* Sn2GeI6 in P-31m: r2SCAN + spin-orbit coupling r2SCAN E_g w/ SOC 1.87 eV
* MgZn2Te3 in Cc: r2SCAN + spin-orbit coupling VB spin splitting 0.00 meV, conduction-band spin splitting 0.00 meV
* CsBa2I5 in Immm: HSE06 computed lowest direct bandgap 4.17 eV, computed E_g (with SOC) 3.81 eV, computed direct band gap with SOC 3.91 eV
* MgTi2FeIr2Al2 in P-4m2: r²SCAN computed E_g (with SOC) 0.00 eV